First-principles data

DFT (r2SCAN+U) run on Li2MgIn2VO6 (space group C2/m), start: r²SCAN+U finished: band gap of the r2SCAN+U run from which G0W0 starts = 0.45 eV
DFT (r2SCAN+U) run on Ni4CoGeO8 (space group F-43m), start: r²SCAN+U finished: band gap of the r2SCAN+U run from which G0W0 starts = 0.55 eV
DFT (r2SCAN+U) run on Cr3Mo2O12 (space group Cm), start: r²SCAN+U finished: band gap of the r2SCAN+U run from which G0W0 starts = 0.19 eV